Simulation summary

At the r2SCAN level, NbMoIrPt [Pmmm] shows a Nb quadrupolar asymmetry parameter ηQ of 0.19, an EFG tensor eigenvalue Vzz for Mo of 2.30 ×10²¹ V/m² and a Mo quadrupolar asymmetry parameter ηQ of 0.41.

At the r2SCAN level, monoclinic Sr4Ir2Ga3 [C2/m] shows an EFG tensor eigenvalue Vzz for Ir of -17.6 ×10²¹ V/m², an Ir quadrupolar asymmetry parameter ηQ of 0.98, a magnitude of CQ(Ir) of 347 MHz and a highest nuclear quadrupole resonance frequency of iridium of 200 MHz.

According to r2SCAN + spin-orbit coupling, orthorhombic BaFe2Al3 [Cmcm] has an anisotropy constant K of 0.19 MJ/m³ and a magnetic anisotropy ΔE of 0.070 meV per magnetic atom.

According to r2SCAN + spin-orbit coupling, tetragonal Co3RuAl4 [P4/mmm] has a ruthenium orbital moment m_orb for S ∥ a of 0.008 Bohr magnetons and a Ru orbital magnetic moment (spin quantization axis along b) of 0.010 Bohr magnetons.